We ran DFT (PBEsol) on MgZn<sub>2</sub>CdTe<sub>4</sub> (space group #6) and found that its mean electron effective mass is 0.09 electron masses.
We ran DFT (PBEsol) on TaNiSi<sub>4</sub> (space group #166) and found that its elastic constant C33 is 337.6 GPa, its elastic constant C44 is 101.1 GPa, its Drude plasma energy (mean over directions) is 4.846 eV, its resistivity times mean free path, ρλ (mean over directions) is 11.90 10⁻¹⁶ Ω m², its resistivity times mean free path, ρλ (in the basal plane) is 12.85 10⁻¹⁶ Ω m² and its Poisson's ratio (Hill average) is 0.303.
We ran PET-OMAD-S (machine-learned potential) on In<sub>7</sub>NP<sub>6</sub> (space group #119) and found that its bulk modulus is 72 GPa.
We ran vdW-DF-cx on Hg3ZnSe4 (space group I-42m) and found that its formation energy is -0.33 eV per atom.
We ran hybrid DFT (HSE06) on V3Cu2 (space group I4/mmm) (at 9 GPa) and found that its volume is 12.0 Å³ per atom.
We ran hybrid DFT (HSE06) on SrGa<sub>2</sub>B<sub>2</sub>N (space group #139) and found that its bulk modulus is 100 GPa.
We ran hybrid DFT (HSE06) on Cd2Mg2STe3 (space group Pmm2) and found that its calculated band gap is 2.13 eV.
When MgPtH<sub>4</sub> (space group #71) is calculated with SevenNet-0 (machine-learned potential) (remark: doubtful: it relaxed to a cell whose proportions differ from the given one's by over 8%), the volume is 11.3 Å³ per atom.